Simulation summary

I1 La2 O4 Yb1 [P4/mmm, #123], under biaxial strain of +2% in the (001) plane by GGA-PBEsol → volume 19.3 Å³ per atom